r²SCAN+U gives Cr2ScF7 [#12] a density of 3.20 g/cm³ and an energy above competing phases of 60 meV/atom.

DFT (r2SCAN) predicts that OsNiSr2O6 [#87] has a density of 7.16 g/cm³, an energy above competing phases of -22 meV/atom, a cohesive energy of 5.42 eV/atom and a states at Fermi level of 0.46 per eV per atom.

r²SCAN+rVV10 predicts that Tl3RbS4 [#124] has a density of 6.45 g/cm³, an energy above competing phases of 3 meV/atom and a cohesive energy of 3.09 eV/atom.

DFT (r2SCAN) predicts that SnZrF6 [#225] has a density of 3.13 g/cm³, an energy above competing phases of 82 meV/atom and a cohesive energy of 5.13 eV/atom. Experimentally, SnZrF6 (phase not stated) has a density of 4.21 g/cm³ (298 K).